Calculated properties

Formula; Symmetry; Case; Functional; Remark; Result
Na4BaAs2; R-3m; -; GW (G0W0 from HSE06); -; calculated minimum direct band gap 1.356 eV
Cs2MgH4; I4/mmm; +1.6% uniaxial strain along [100]; HSE06 hybrid DFT; without LO-TO splitting; highest phonon wavenumber at q = 0 (without LO–TO splitting) 1040 1/cm
magnesium boronitride; P4/mmm, No. 123; -; vdW-DF3-opt1; doubtful: the gap is so narrow that the bands may be inverted; electron effective mass 0.25 m₀
LaCeIr2Ga6; Amm2; -; HISS; -; electronic DOS in a window of about ±0.2 eV centered on the Fermi energy 0.526 states/eV per atom
ScAgCuIn; F-43m, No. 216; (001) biaxial strain, ε = -2%; SG4; -; volume 17 Å³ per atom
Y2GeO5; Cmc21; -1% biaxial strain in the (001) plane; HSE06 hybrid DFT; -; calculated minimum direct band gap 4.052 eV
ZnIr2S4; Fd-3m, No. 227; -; DFT (PBEsol); -; calculated minimum direct band gap 0.897 eV
Mn2CoGa; F-43m, No. 216; (111) biaxial strain, ε = +2.4%; HSE06 hybrid DFT; -; "electronic DOS in a window of about ±0.2 eV centered on the Fermi energy 0.523 states/eV per atom; spin polarisation in the vicinity of the Fermi level -56.06 %; largest local spin magnetic moment μ_spin 4.324 Bohr magnetons"
Zn2BiSbO6; R-3, No. 148; -; r2SCAN meta-GGA; -; hole conductivity effective mass (directional harmonic mean) 1.238 m₀
Hg2Cd2Se3Te; Pm; -; PET-OMAD-S+D3(BJ) (machine-learned potential); without LO-TO splitting; highest phonon wavenumber at q = 0 (without LO–TO splitting) 198 1/cm
GaIn3As3Sb; Cm; -; HSE06 hybrid DFT; -; electron effective mass 0.02 m₀
AuZn5; P-62m; at 5 GPa; DFT (PBEsol); without LO-TO splitting; highest phonon wavenumber at q = 0 (without LO–TO splitting) 225 1/cm